{"formula": "gas-phase reaction SiMe(NH2)3 → SiMe(NH2)2 + NH2", "xc": "PBE0-D3(BJ)", "Si-N distance to the leaving ligand in the reactant [Å]": 1.723, "total Wiberg-Mayer bond order to the leaving ligand": 0.85, "relaxed force constant of the bond that breaks [N/m]": 382, "Bader charge on the leaving ligand in the reactant [e]": -0.80, "electronic dissociation energy to unrelaxed fragments [kJ/mol]": 469}